{"compound": "Sr2SnS3F2", "space_group": "Pnma", "method": "r²SCAN", "mean Bader basin volume (Sr) [Å³]": 17.4, "mean Bader basin volume (Sn) [Å³]": 17.0, "mean Bader basin volume (S) [Å³]": 29.6, "mean Bader basin volume (F) [Å³]": 14.0}
{"compound": "orthorhombic Sr2HfSe4 (strontium hafnium selenide)", "space_group": "Pbam, orthorhombic", "method": "r2SCAN+rVV10", "mean Bader basin volume (Sr) [Å³]": 19.5, "mean Bader basin volume (Hf) [Å³]": 13.7, "mean Bader basin volume (Se) [Å³]": 35.5}